Calculated properties

Calculations on an In atom (with a share of the trapped electrons; neighbours O at 2.15, 2.23, 2.31, 2.31 and 2.34 Å; nearest metal In at 2.81 Å; 2.98 Å from the defect) at interstitial H (charge -1; as a hydroxyl; nearest metals Zn at 2.2 Å, Zn at 2.3 Å, Ga at 2.4 Å, In at 2.7 Å and In at 3.0 Å) in amorphous InGaZnO$_{4}$ (a-InGaZnO$_{4}$) with r2SCAN ΔSCF (remark: not checked against measurements; a learned potential made the glass; it may ionize in a larger cell; metals trap two of the electrons, and in HSE06 such forms are almost never as stable as charge +1; includes a lasting rearrangement of the glass; without the cell's charged background, about 0.2 eV higher per unit of positive charge) yield a XPS chemical shift ΔE$_{b}$ of the In 3d level relative to its mean in the defect-free film of -0.64 eV.